Computed values

tetragonal Y2ZrIr3 (space group No. 123), +2% biaxial strain in the (001) plane | r²SCAN | a-axis lattice constant 3.348 Å | unit-cell edge length c 10.55 Å | theoretical density 11.87 g/cm^3 | avg. NN distance rNN 2.892 Å | shortest center-to-vertex distance in the Zr coordination polyhedron 2.826 Å | longest center-to-vertex distance in the Zr coordination polyhedron 2.826 Å